Calculated properties

1. the gas-phase ion-pair formation e⁻ + Ni(CO)(PF3) → Ni(PF3)⁻ + CO⁺ + e⁻: PBE0-D3(BJ)//ωB97X-D3(BJ) (remark: not checked against measurements) 0 K thermochemical limit for the reaction 15.09 eV
2. amorphous In-Zn oxide (In:Zn = 1:1), O atom (bonded to 1 In and 3 Zn; 3.60 Å from the defect) at interstitial H (charge -1; as H on metal; nearest metals Zn at 1.6 Å, In at 2.1 Å, In at 2.3 Å, Zn at 2.6 Å and Zn at 3.1 Å): r2SCAN (remark: not checked against measurements; a learned potential made the glass; usually not the lowest form at this charge; includes a lasting rearrangement of the glass; without the cell's charged background, about 0.2 eV higher per unit of positive charge; with the core hole its sign may differ) O 1s BE shift (initial state only) vs. mean O BE of the defect-free film 0.06 eV, initial-state chemical shift of the O 1s XPS binding energy from the same atom's defect-free value 0.04 eV
3. pristine TiN(100), reaction [C5H7O2]* + Zr(NMe2)4 → NMe2* + [C5H7O2]Zr(NMe2)3* (Zr(NMe2)4 = tetrakis(dimethylamido)zirconium) at a full inhibitor layer of acetylacetone (enol) (bound by Hacac → C5H7O2* + ½ H2; 3.4 per nm²), less one molecule per cell,, lateral cell area 1.78 nm², under 10 Pa of gas: transition-state theory on r2SCAN+rVV10 (remark: not checked against measurements; with estimated vibrations) Ea(from adsorbed state, 250 °C) in the Arrhenius rate law 1.16 eV, log10 of the prefactor of the reaction from the adsorbed state in s⁻¹ at 250 °C 7.4, log10 of the rate constant from the adsorbed state in s⁻¹ at 250 °C -3.7, log10 of the site-normalised forward rate (s⁻¹) at 250 °C, reverse step neglected -12.1
4. Nb5GaSn2 (I4/mcm), r2SCAN-optimized geometry: LAK + Boltzmann transport with a constant mean free path (remark: the same calculation in r2SCAN missed its lab check) Hall carrier concentration nH at 295 K (from the magnitude of the mean RH) 5.87 ×10²² cm⁻³, Hall mobility at 295 K divided by the mean free path in nm 0.483 cm²/Vs
5. Cu(110) under 3% of biaxial compression: PBEsol vacuum work function 4.4 eV
6. In-Ga-Zn oxide (amorphous, 1:3:2 metal atomic ratio), O atom (bonded to 1 In and 2 Ga; 3.49 Å from the defect) at an O vacancy holding two H (charge +2; as one H on metal and a hydroxyl; the missing O was bonded to 1 Ga and 3 Zn; nearest metals Ga at 1.7 Å, Zn at 2.1 Å, Zn at 2.2 Å, Zn at 2.7 Å and Ga at 3.0 Å): LAK on r2SCAN geometries (remark: such values missed their lab check; a learned potential made the glass; includes a lasting rearrangement of the glass) nuclear quadrupole coupling constant C_Q of ¹⁷O 3.81 MHz
7. Ce-doped polar orthorhombic Hf0.5Zr0.5O2 (Pca2₁) with Ce on 6.25% of cation sites, +2% biaxially strained (001) film, disorder represented by a single Hf15Zr15Ce2O64 SQS, concerted polarization flip along the tetragonal pathway: HSE06 on r2SCAN+rVV10 geometries (remark: the tetragonal structure is no minimum here, so the path may pass by others) calculated bandgap energy (at the transition state) 4.1 eV
8. bare TiN(100) versus amorphous SiO2 with 4.1 OH per nm², initial uptake of (2,4-dimethylpentadienyl)(ethylcyclopentadienyl)ruthenium after the inhibitor butylphosphonic acid (100 Pa; a layer with a one-molecule gap in each cell wherever it stays), precursor at 10 Pa: transition-state theory on r2SCAN+rVV10 (no better than guessing on published processes) (remark: this method missed its lab check on sticking probabilities; first steps on ideal surfaces, not a film's selectivity; one patch of a glass that a learned potential made; the slab has a lower form; this approach missed its lab check on selectivity; uptake on SiO2 is rough; uptake on TiN(100) may be too low) decades of uptake selectivity, TiN(100) over SiO2, at 150 °C -41.7, decades of uptake selectivity, TiN(100) over SiO2, at 250 °C -33.5, decades of uptake selectivity, TiN(100) over SiO2, at 350 °C -28.4
9. corundum (alumina), Ni-on-Al substitution, charge +1, atom: O with 1 Ni at 1.88 Å and 3 Al at 1.88 to 2.03 Å, 1.9 Å from the defect: PBEsol ΔSCF on r2SCAN geometries (remark: such values missed their lab check) O 1s core-level shift relative to the perfect crystal 0.24 eV
10. 3-layer stack of GaS in AbbA BaaB AbbA stacking, stacking notation starts at the bottom, capitals mark anions: rev-vdW-DF2 (remark: not checked against measurements) VBM energy with the top-side vacuum level set to zero -6.008 eV, EC − E_vac,top -4.143 eV
11. InAl7N8 (Cm), interstitial Si, an ordered alloy, with the pure elements as reservoirs: r2SCAN with HSE06 band edges (remark: a lower state may be missing; the guest may have taken a host atom's site; not converged with the cell's size; an unsure finite-size correction; not checked against measurements) defect formation enthalpy with the Fermi energy at midgap 4.92 eV, favoured charge state with the Fermi energy at the middle of the band gap 4 e
12. monolayer MoS2, etch step F2(g) → 2 F (together on 1 S) (F2 breaking its F-F bond), A = 1.40 nm² per surface cell: r2SCAN+rVV10 (remark: not checked against measurements) ΔE_rxn (separated reactants → product) -1.92 eV
13. Cl-passivated Si(100)-2×1 with each dimer atom bonded to one Cl, reaction GeH4 → GeH3* + H* (opening one of the surface's Si-Si bonds), slab cell with a surface area of 1.18 nm²: ωB97M-V//r2SCAN+rVV10 (remark: not checked against measurements) ΔEr for forming the adsorbed products from the non-interacting reactants 0.28 eV
14. C2 on the Al/Ni-terminated (110) surface of NiAl: optB88-vdW//rev-vdW-DF2 (remark: the same calculation in rev-vdW-DF2 missed its lab check) energy of formation from CH4(g) and H2(g) 3.68 eV
15. an isolated pair of neutral Cl and V atoms, lowest electronic state found, relative to the separate atoms: scalar-relativistic CCSD(T) (remark: not checked against measurements; less sure, as one determinant describes the pair poorly) V(r = 0.5 Å) 832.7 eV, V(r = 1.5 Å) 5.453 eV, V(r = 1.6 Å) 1.976 eV, V(r = 1.8 Å) -2.011 eV, V(r = 2 Å) -3.643 eV
16. zirconium nitride (Fm-3m), vacancy-mediated Ni diffusion, occupying the Zr lattice site, associated with a missing Zr atom: r2SCAN (remark: not checked against measurements; activation energies built on it missed their lab check) migration barrier in all three dimensions 2.63 eV, E_saddle,max (solute hops) − E_min (solute–vacancy pair) 2.63 eV
17. Si0.5Ge0.5(100), with OH on each dimer's Si and H on its Ge, on alternate sides of the row, after replacing 1.6 OH per nm² by F, A = 1.23 nm² per surface cell: r2SCAN+rVV10 (remark: from a provisional projection; one random arrangement of the alloy) mean back-bond ICOHP before the modification step for surface silicon that takes up 1 added F (only bonds to germanium and silicon that remain intact) -5.38 eV, ICOHP_avg of unbroken back bonds to Ge and Si (modified surface, surface Si bonded to 1 added F) -5.46 eV
18. freestanding (011)-oriented HfO2 thin film 12 cation layers thick, cut from the ferroelectric orthorhombic Pca2_1 phase, polar axis along c, 3 H2O adsorbed on each surface and 1 H⁺ transferred from the positive to the negative surface per 37 Å² cell: r2SCAN+rVV10 (remark: not checked against measurements) ratio of mid-film to bulk polar displacement along the bulk polar direction 104 %, magnitude of the in-plane cation–anion polar displacement at the film center 0.203 angstrom, mid-film polar displacement δz (cations relative to anions, z toward the positive face) 0.219 angstrom
19. bare (110)-oriented tungsten surface, C atom (in C6H15NSi; bonded to 3 H and C; one of 3 alike) of reacted SiH3(NiPr2) (split into C6H16NSi (on W) and H (on W)), surface concentration Γ = 0.88 nm⁻²: r2SCAN ΔSCF on r2SCAN+rVV10 geometries (remark: not checked against measurements; other products may be lower) initial-state part of the C 1s XPS chemical shift relative to carbon with 3 H and one C as bonded neighbors in SiH3(NiPr2) vapor (work function of the surface before adsorption added) 1.31 eV
20. the reaction C6H6* → cyclo[CCHCHCHCHCH]* + H* on Ir(111): rev-vdW-DF2 (remark: this method missed its lab check) forward activation barrier from the adsorbed reactant 1.20 eV, apparent activation energy relative to the gas-phase reactant -1.09 eV
21. wurtzite aluminum nitride (P6_3mc), Zr-on-Al substitution: DD-RSH-CAM (remark: this method missed its lab check on levels) PL band width W(300 K) for hole capture by the 0 state 0.64 eV
22. amorphous Ga-Zn mixed oxide with a molar Ga-to-Zn ratio of 5:1, O atom (bonded to 3 Ga; 3.53 Å from the defect) at interstitial H (charge +1; as a hydroxyl; nearest metals Ga at 2.3 Å, Ga at 2.4 Å, Ga at 2.5 Å, Ga at 2.5 Å and Ga at 3.1 Å): LAK on r2SCAN geometries (remark: such values missed their lab check; a learned potential made the glass) nuclear quadrupole coupling constant C_Q of ¹⁷O -4.75 MHz
23. amorphous In-Zn mixed oxide with a molar In-to-Zn ratio of 1:3, Zn atom (neighbours O at 2.00, 2.01, 2.01 and 2.08 Å; H at 2.13 Å; nearest metal Zn at 2.91 Å; 2.13 Å from the defect) at interstitial H (charge 0; as H on metal; nearest metals Zn at 1.7 Å, Zn at 2.1 Å, Zn at 2.5 Å, Zn at 2.8 Å and Zn at 3.1 Å): HSE06 on r2SCAN geometries (remark: a learned potential made the glass; the structure isn't a minimum in HSE06; this form is never the stable one in HSE06) integrated s spin density within the atom's PAW sphere -0.004 electrons, on-site p spin magnetisation within the PAW radius -0.001 electrons, nd↑ − nd↓ in the atom's PAW sphere 0.017 electrons
24. In-Ga-Zn oxide (amorphous, 2:2:1 metal atomic ratio), O atom (bonded to 1 In and 2 Ga; 2.68 Å from the defect) at interstitial H (charge -1; as a hydroxyl; nearest metals Zn at 2.4 Å, In at 2.7 Å, In at 2.8 Å, Ga at 2.9 Å and In at 3.1 Å): HSE06 on r2SCAN geometries (remark: such values missed their lab check; a learned potential made the glass; metals trap two of the electrons, and in HSE06 such forms are almost never as stable as charge +1) nuclear quadrupole coupling constant C_Q of ¹⁷O -4.77 MHz
25. CH3CHC(ads) → CH2CHC(ads) + H(ads) on the Rh(211) surface: optB88-vdW//rev-vdW-DF2 (remark: the same calculation in rev-vdW-DF2 missed its lab check) forward activation barrier from the adsorbed reactant 0.30 eV
26. gas-phase dissociative electron attachment e⁻ + GeMeBr3 → GeBr3⁻ + CH3: PBE0-D3(BJ)//ωB97X-D3(BJ) (remark: not checked against measurements) 0 K thermochemical limit for the reaction -0.66 eV
27. SiO2 (amorphous, surface OH: 4.1 nm⁻²), band of the antisymmetric C-H stretch of CH3 bonded to N (the lower in wavenumber of 2 such; 3 modes per cell) at the reacting site before the step O-H* + O-Hf(NEtMe)3* → (O)2Hf(NEtMe)2* + HNEtMe (earlier: Hf(NEtMe)4 binds at O-H and loses NEtMe as HNEtMe), A_cell = 1.5 nm²: rev-vdW-DF2 (remark: such values missed their lab check in r2SCAN+rVV10; one small patch, and a learned potential made the glass) mean harmonic wavenumber weighted by IR intensity 2919 cm-1
28. gas-phase reaction P(OiPr)3 → P(OiPr)2 + OiPr: PBE0-D3(BJ) (remark: not checked against measurements) bond dissociation enthalpy at 298 K 370.9 kJ/mol, reaction entropy change at 298 K, 1 bar 206 J/(mol K)
29. amorphous InGaZnO4 of low density (5.53 g/cm³), O vacancy holding two H (charge +1; as two H on metals; the missing O was bonded to 2 In, 1 Ga and 1 Zn; nearest metals Ga at 1.7 Å, Zn at 2.0 Å, In at 2.6 Å, In at 2.9 Å and Ga at 3.1 Å): HSE06 on r2SCAN geometries (remark: not checked against measurements; a learned potential made the glass; the structure isn't a minimum in HSE06; this form is never the stable one in HSE06) In, Ga and H hyperfine-induced ESR width (SD of the full spectrum about its centre) 17.0 mT, standard deviation of the full EPR spectrum due to In, Ga and H hyperfine splittings excluding the largest-contributing nucleus 6.4 mT, spin delocalization (participation ratio, fraction of the ~170-atom cell) 0.020
30. Ag (Fm-3m), In-Pd pair (In on Ag's site and Pd on Ag's site), 108-site supercell: RPBE on rescaled r2SCAN geometries (remark: not checked against measurements; only an order of magnitude, with no vibrational entropy) log₁₀ K_pair at 100 °C (dilute-limit equilibrium ratio of pair concentration to the product of isolated-solute concentrations, all per host atom) 2.3, log₁₀ K_pair at 400 °C (dilute-limit equilibrium ratio of pair concentration to the product of isolated-solute concentrations, all per host atom) 1.8
31. amorphous In-Ga mixed oxide with a molar In-to-Ga ratio of 3:1, O atom (bonded to 4 In; to 3 In without the defect; 3.26 Å from the defect) at an O vacancy holding one H (charge -1; as H on metal; the missing O was bonded to 3 In and 1 Ga; nearest metals Ga at 1.3 Å, In at 1.7 Å, In at 2.6 Å, In at 2.6 Å and In at 3.7 Å): LAK on r2SCAN geometries (remark: such values missed their lab check; a learned potential made the glass; metals trap two of the electrons, and in HSE06 such forms are almost never as stable as charge +1) nuclear quadrupole coupling constant C_Q of ¹⁷O -2.75 MHz
32. gaseous SnCl2(NEtMe), name: dichloro(ethylmethylamido)tin: ωB97M-V without VV10//ωB97X-D3(BJ) molecular dipole moment 5.99 D